Ni3RuSi4 [Pm] | DFT-r2SCAN | mean energy of a set of vacancies: 1.58 eV
CaSc2S4 [Pnma] | DFT-HSE06 | calculated band gap: 2.22 eV